First-principles data

Within scalar-relativistic r2SCAN, an isolated neutral O–Lu atom pair (lowest electronic state found, head-on collision, vs. center-of-mass energy) (remark: not checked against measurements) is found to have a r_min(E = 1000 eV) of 0.4711 Å and a r_min(E = 3000 eV) of 0.3206 Å.

An O atom (bonded to 3 In; to 3 In and 1 Ga without the defect; 2.55 Å from the defect) at an O vacancy (charge +2; the missing O was bonded to 2 In and 1 Ga; nearest metals In at 2.0 Å, In at 2.2 Å, Ga at 2.3 Å, In at 3.6 Å and Zn at 3.8 Å) in amorphous In-Ga-Zn-O (In:Ga:Zn = 10:1:1) was studied in DFT-r2SCAN (remark: such values missed their lab check; a learned potential made the glass; includes a lasting rearrangement of the glass), where its ¹⁷O quadrupolar coupling constant C_Q equals -4.16 MHz and its electric field gradient asymmetry parameter equals 0.89.

One triplet O2 molecule in Si32P4O74 model of phosphosilicate glass with one phosphorus atom per eight silicon atoms was studied in transition-state theory on r2SCAN on r2SCAN+rVV10 geometries (remark: not checked against measurements; the glass is a bond-switching model; the search can miss sites where the gas takes an electron or reacts; uncertain by an order of magnitude or more; a real film may be far more permeable), where its decadic logarithm of the gas permeability coefficient in mol/(m s Pa), low-concentration limit, 25 °C, median of 5 model cells equals -29.8, its decadic logarithm of the gas permeability coefficient in mol/(m s Pa), low-concentration limit, 200 °C, median of 5 model cells equals -24.5, its decadic logarithm of the gas permeability coefficient in mol/(m s Pa), low-concentration limit, 400 °C, median of 5 model cells equals -21.7 and its decadic logarithm of the gas permeability coefficient in mol/(m s Pa), low-concentration limit, 900 °C, median of 5 model cells equals -18.8.

Within LAK on r2SCAN geometries, an O atom (neighbours In at 2.09 Å (which has 5 O), In at 2.12 Å (4 O), In at 2.23 Å (6 O), In at 2.47 Å (7 O); 2.52 Å from the defect) at an O vacancy (charge 0; the missing O was bonded to 3 In; nearest metals In at 1.8 Å, In at 1.9 Å, In at 2.5 Å, In at 3.2 Å and Zn at 3.5 Å) in amorphous In-Ga-Zn oxide (In:Ga:Zn = 2:1:2) (remark: such values missed their lab check; a learned potential made the glass) is found to have a ¹⁷O quadrupolar coupling constant C_Q of 2.25 MHz and an electric field gradient asymmetry parameter of 0.04.